DFT results

GGA-PBEsol predicts that the band of the wag of CH2 bonded to C and N (mixed with the twist of CH2 bonded to C and N; 2 modes per cell) at the reacting site after the step O-SiMe3* + SiH2(NEt2)2 → O-SiH2(NEt2)* + SiMe3(NEt2) (earlier: SiMe3(NMe2) binds at O-H and loses NMe2 as HNMe2) on alpha-cristobalite SiO2 (101) surface carrying 4.9 × 10¹⁴ single silanols/cm² (cell area 1.6 nm²) (remark: not checked against measurements; the product may have lower forms; rough, from few k-points) has an IR band intensity per simulation cell (sum over both field directions parallel to the surface) of 3.1 km/mol.
r2SCAN+rVV10 predicts that the band of the bend of SiH bonded to three Si (6 modes per cell) at the reacting site before the step Si-H* + Hf(NEtMe)4 → Si-Hf(NEtMe)3* + HNEtMe on H-saturated Si(100)-2×1 (two H per dimer, one on each Si) (cell area 1.2 nm²) (remark: not checked against measurements) has a per-cell infrared absorption intensity for light polarized normal to the surface of 0.7 km/mol.